First-principles data

crystal & symmetry & system & theory & result \\
\hline
Sc$_4$SbTe$_4$ & I4/m & - & r2SCAN+rVV10 & calculated band gap 0.00 eV \\
orthorhombic bismuth metasilicate & Cmc2$_1$ & - & r2SCAN+rVV10 & density 7.97 g/cm³; energy above competing phases 2 meV/atom; cohesive energy 5.07 eV/atom \\
Ag$_8$Zn$_3$Sc$_4$VF$_{28}$ & P-1 & (1 1 0) facet & r²SCAN & surface energy 0.43 J/m² \\
K$_2$PbTe$_2$ & P2$_1$/c & - & r2SCAN+rVV10 & bulk modulus 18 GPa \\